First-principles data

According to r²SCAN, N diffusion along the Rh(111)/β-Si3N4(0001) coincidence interface (matched at 25:3 surface cells, rotated by 30°, Si3N4 strained by 2% and 2%) (remark: this method missed its lab check; an idealized interface) has an E_segr vs the solute in its ground-state site in bulk Rh (<0 = bound) of -1.44 eV. At the binary-encounter-Bethe (BEB) theory on G0W0 levels//ωB97X-D3(BJ) level, gaseous SiMe2 (name: dimethylsilicon) (remark: not checked against measurements) shows a total electron impact ionisation cross-section at 70 eV of 10.5 Å², a total electron impact ionisation cross-section at 100 eV of 9.89 Å², a total electron impact ionisation cross-section at 200 eV of 7.45 Å², a total electron impact ionisation cross-section at 500 eV of 4.20 Å² and a total electron impact ionisation cross-section at 1000 eV of 2.50 Å². According to RPBE//rev-vdW-DF2, the H-elimination step cyclo[CCCHCHCHCH]* → cyclo[CCCCHCHCH]* + H* on a Ti5Si3(0001) slab with Si/Ti termination (remark: not checked against measurements; the program warned about an electronic state) has a reaction energy E_rxn, non-interacting separate adsorbates of -0.29 eV. According to a collision-limit estimate on ωB97M(2)//PBE0-D3(BJ), the gas-phase reaction [GaMe2(OAc)]2 → 2 GaMe2(OAc) (remark: not checked against measurements; at the collision or kT/h limit) has a common logarithm of an upper bound on the high-pressure-limit rate constant in s⁻¹ at 400 °C of 13.1.